First-principles data

Mg3PtGa3 (#12) by r²SCAN (remark: metallic, and in good metals electrons carry most of the heat) -> ratio of bulk modulus to shear modulus 2.22, longitudinal wave velocity 4.04 km/s, transverse sound velocity 2.14 km/s, average sound speed v_avg 2.39 km/s, ΘD 271 K, minimum lattice contribution to the thermal conductivity 0.67 W/m-K
Rb5Co2O4 (#2) by r²SCAN -> electron effective mass m* 29.00 m_e